Calculated properties

| Formula | Symmetry | Case | Functional | Result |
|---|---|---|---|---|
| SnSi3As4S4 | P1 | - | vdW-DF2 | conduction-band effective mass 0.54 m_e |
| MoHf2N3 | P-6m2, hexagonal | neutral interstitial N, simulation box of 48 atoms | SG4 | density of states within about 0.4 eV of the Fermi energy 0.372 states/eV per atom |